Computed values

crystal  symmetry  case  functional  remark  result
Mg3 S1 Se2  Cc, #9  -  r2SCAN+rVV10  -  lattice thermal conductivity along the most conductive direction at 300 K (BTE, r2SCAN) 13.39 W/mK
Ca1 Cd1 S1 Se1  P3m1, #156  -  DFT-r2SCAN  -  lattice thermal conductivity along the most conductive direction at 300 K (BTE, r2SCAN) 4.30 W/mK
Cu1 Ga1 S1 Se1  I2₁2₁2₁, #24  -  r2SCAN+rVV10  -  lattice thermal conductivity along the most conductive direction at 300 K (BTE, r2SCAN) 8.03 W/mK
Ca1 Ga2 Te4  I422, #97  temperature: 300  DFT-r2SCAN  -  lattice thermal conductivity along the most conductive direction at 300 K (BTE, r2SCAN) 1.94 W/mK; isotope-pure κph at T = 300 K, averaged over directions (BTE, r2SCAN) 1.09 W/mK; four-phonon contribution to the total scattering rate of heat-carrying phonons at 300 K (BTE, r2SCAN) 15.5 %; phonon mean free path at 50% cumulative lattice thermal conductivity at 300 K (BTE, r2SCAN) 9.8 nm; κL along a at 300 K (BTE, r2SCAN) 0.63 W/mK; κph(300 K) parallel to b from the Peierls–Boltzmann equation at the r²SCAN level 0.63 W/mK
Bi1 Nb1 O6 Ti1  Pna2₁, #33  temperature: 300  DFT-r2SCAN  -  lattice thermal conductivity along the most conductive direction at 300 K (BTE, r2SCAN) 2.65 W/mK; isotope-pure κph at T = 300 K, averaged over directions (BTE, r2SCAN) 1.86 W/mK; four-phonon contribution to the total scattering rate of heat-carrying phonons at 300 K (BTE, r2SCAN) 17.5 %; phonon mean free path at 50% cumulative lattice thermal conductivity at 300 K (BTE, r2SCAN) 2.2 nm; κL along a at 300 K (BTE, r2SCAN) 1.49 W/mK; κph(300 K) parallel to b from the Peierls–Boltzmann equation at the r²SCAN level 1.40 W/mK
Ga5 O12 Sc3  Pm, #6  temperature: 300  DFT-r2SCAN  -  lattice thermal conductivity along the most conductive direction at 300 K (BTE, r2SCAN) 18.91 W/mK; isotope-pure κph at T = 300 K, averaged over directions (BTE, r2SCAN) 12.54 W/mK; four-phonon contribution to the total scattering rate of heat-carrying phonons at 300 K (BTE, r2SCAN) 5.9 %; phonon mean free path at 50% cumulative lattice thermal conductivity at 300 K (BTE, r2SCAN) 55.7 nm; κL along a at 300 K (BTE, r2SCAN) 7.96 W/mK; κph(300 K) parallel to b from the Peierls–Boltzmann equation at the r²SCAN level 18.91 W/mK
Al2 S6 Zn3  R3, #146  -  DFT-r2SCAN  -  lattice thermal conductivity along the most conductive direction at 300 K (BTE, r2SCAN) 11.44 W/mK
SmMoO4Cl  C2/m  -  DFT-r2SCAN  -  lattice thermal conductivity along the most conductive direction at 300 K (BTE, r2SCAN) 2.10 W/mK
Bi1 In1 S1  C2/m, #12  -  r2SCAN+rVV10  -  lattice thermal conductivity along the most conductive direction at 300 K (BTE, r2SCAN) 6.21 W/mK
As1 P1 Si1 Zn1  I2₁2₁2₁, #24  -  r2SCAN+rVV10  -  lattice thermal conductivity along the most conductive direction at 300 K (BTE, r2SCAN) 21.42 W/mK
PtSnO4  P2/m  temperature: 300  DFT-r2SCAN  -  lattice thermal conductivity along the most conductive direction at 300 K (BTE, r2SCAN) 43.26 W/mK; isotope-pure κph at T = 300 K, averaged over directions (BTE, r2SCAN) 29.22 W/mK; four-phonon contribution to the total scattering rate of heat-carrying phonons at 300 K (BTE, r2SCAN) 16.7 %; phonon mean free path at 50% cumulative lattice thermal conductivity at 300 K (BTE, r2SCAN) 55.8 nm; κL along a at 300 K (BTE, r2SCAN) 20.33 W/mK; κph(300 K) parallel to b from the Peierls–Boltzmann equation at the r²SCAN level 43.26 W/mK
pseudobrookite Sc₂TiO₅  -  temperature: 300  DFT-r2SCAN  -  lattice thermal conductivity along the most conductive direction at 300 K (BTE, r2SCAN) 9.54 W/mK; isotope-pure κph at T = 300 K, averaged over directions (BTE, r2SCAN) 8.99 W/mK; four-phonon contribution to the total scattering rate of heat-carrying phonons at 300 K (BTE, r2SCAN) 7.9 %; phonon mean free path at 50% cumulative lattice thermal conductivity at 300 K (BTE, r2SCAN) 40.4 nm; κL along a at 300 K (BTE, r2SCAN) 9.26 W/mK; κph(300 K) parallel to b from the Peierls–Boltzmann equation at the r²SCAN level 8.12 W/mK
rhombohedral lanthanum oxyfluoride  R3̄m, #166  -  DFT-r2SCAN  -  lattice thermal conductivity along the most conductive direction at 300 K (BTE, r2SCAN) 8.15 W/mK
Cu1 In1 Si1 Te4  I4̄, #82  temperature: 300  r2SCAN+rVV10  -  lattice thermal conductivity along the most conductive direction at 300 K (BTE, r2SCAN) 4.55 W/mK; isotope-pure κph at T = 300 K, averaged over directions (BTE, r2SCAN) 4.06 W/mK; four-phonon contribution to the total scattering rate of heat-carrying phonons at 300 K (BTE, r2SCAN) 9.5 %; phonon mean free path at 50% cumulative lattice thermal conductivity at 300 K (BTE, r2SCAN) 59.1 nm; κL along a at 300 K (BTE, r2SCAN) 4.55 W/mK; κph(300 K) parallel to b from the Peierls–Boltzmann equation at the r²SCAN level 4.55 W/mK
As4 Be1 Ge2 Zn1  I4̄, #82  -  DFT-r2SCAN  -  lattice thermal conductivity along the most conductive direction at 300 K (BTE, r2SCAN) 29.40 W/mK
Ga4V2O9  C2/m  temperature: 300  DFT-r2SCAN  without scattering by spins  lattice thermal conductivity along the most conductive direction at 300 K (BTE, r2SCAN) 16.25 W/mK; isotope-pure κph at T = 300 K, averaged over directions (BTE, r2SCAN) 13.45 W/mK; κL along a at 300 K (BTE, r2SCAN) 11.51 W/mK; κph(300 K) parallel to b from the Peierls–Boltzmann equation at the r²SCAN level 16.25 W/mK; lattice thermal conductivity κL in the c direction at 300 K from the phonon BTE with the r2SCAN functional 12.53 W/mK
Ca1 O6 Pt3  Cmmm, #65  -  DFT-r2SCAN  -  lattice thermal conductivity along the most conductive direction at 300 K (BTE, r2SCAN) 51.61 W/mK
Ca2SiO4  Imma  -  DFT-r2SCAN  -  lattice thermal conductivity along the most conductive direction at 300 K (BTE, r2SCAN) 7.83 W/mK
Mg3 S4 Zn1  P4̄3m, #215  -  DFT-r2SCAN  -  lattice thermal conductivity along the most conductive direction at 300 K (BTE, r2SCAN) 17.72 W/mK; κL(isotopically pure)/κL(natural) − 1 (r2SCAN, 300 K) 5.3 %
4H-tin(IV) sulfide  P6₃mc, #186  -  r2SCAN+rVV10  -  lattice thermal conductivity along the most conductive direction at 300 K (BTE, r2SCAN) 16.00 W/mK
Ga2 Ge1 Te1  I4̄2d, #122  -  r2SCAN+rVV10  -  lattice thermal conductivity along the most conductive direction at 300 K (BTE, r2SCAN) 11.05 W/mK
tetragonal lanthanum vanadate  I4₁/amd, #141  -  DFT-r2SCAN  -  lattice thermal conductivity along the most conductive direction at 300 K (BTE, r2SCAN) 9.96 W/mK
Ag2 Be1 Sn1 Te4  I4̄, #82  temperature: 300  DFT-r2SCAN  -  lattice thermal conductivity along the most conductive direction at 300 K (BTE, r2SCAN) 1.70 W/mK; isotope-pure κph at T = 300 K, averaged over directions (BTE, r2SCAN) 1.70 W/mK; four-phonon contribution to the total scattering rate of heat-carrying phonons at 300 K (BTE, r2SCAN) 23.5 %; phonon mean free path at 50% cumulative lattice thermal conductivity at 300 K (BTE, r2SCAN) 75.2 nm; κL along a at 300 K (BTE, r2SCAN) 1.70 W/mK; κph(300 K) parallel to b from the Peierls–Boltzmann equation at the r²SCAN level 1.70 W/mK
Fe2 Mg1 O6 Pd1  R3, #146  temperature: 300  DFT-r2SCAN  without scattering by spins  lattice thermal conductivity along the most conductive direction at 300 K (BTE, r2SCAN) 11.02 W/mK; isotope-pure κph at T = 300 K, averaged over directions (BTE, r2SCAN) 10.91 W/mK; κL along a at 300 K (BTE, r2SCAN) 11.02 W/mK; κph(300 K) parallel to b from the Peierls–Boltzmann equation at the r²SCAN level 11.02 W/mK; lattice thermal conductivity κL in the c direction at 300 K from the phonon BTE with the r2SCAN functional 10.44 W/mK
S1 Te1 Zn2  I4̄2d, #122  temperature: 300  DFT-r2SCAN  -  lattice thermal conductivity along the most conductive direction at 300 K (BTE, r2SCAN) 14.56 W/mK; isotope-pure κph at T = 300 K, averaged over directions (BTE, r2SCAN) 15.34 W/mK; four-phonon contribution to the total scattering rate of heat-carrying phonons at 300 K (BTE, r2SCAN) 18.6 %; phonon mean free path at 50% cumulative lattice thermal conductivity at 300 K (BTE, r2SCAN) 222.8 nm; κL along a at 300 K (BTE, r2SCAN) 14.28 W/mK; κph(300 K) parallel to b from the Peierls–Boltzmann equation at the r²SCAN level 14.28 W/mK
Pb2 Se1 Te1  R3̄m, #166  -  r2SCAN+rVV10  -  lattice thermal conductivity along the most conductive direction at 300 K (BTE, r2SCAN) 1.26 W/mK
Li1 S2 Sc1  R3̄m, #166  -  DFT-r2SCAN  -  lattice thermal conductivity along the most conductive direction at 300 K (BTE, r2SCAN) 6.82 W/mK; κL(isotopically pure)/κL(natural) − 1 (r2SCAN, 300 K) 0.48 %
Ca2 F8 La1 Na1  I4/mmm, #139  -  DFT-r2SCAN  -  lattice thermal conductivity along the most conductive direction at 300 K (BTE, r2SCAN) 3.35 W/mK
zinc-blende cadmium telluride  -  -  r2SCAN+rVV10  -  lattice thermal conductivity along the most conductive direction at 300 K (BTE, r2SCAN) 5.39 W/mK
Ho2 O7 Pt2  Fd3̄m, #227  -  DFT-r2SCAN  -  lattice thermal conductivity along the most conductive direction at 300 K (BTE, r2SCAN) 17.19 W/mK
Al5 Sb3 Te3  Pmm2, #25  -  DFT-r2SCAN  -  lattice thermal conductivity along the most conductive direction at 300 K (BTE, r2SCAN) 13.46 W/mK
Ca2 O1 Sb2 Sr2  I4/mmm, #139  -  DFT-r2SCAN  -  lattice thermal conductivity along the most conductive direction at 300 K (BTE, r2SCAN) 4.85 W/mK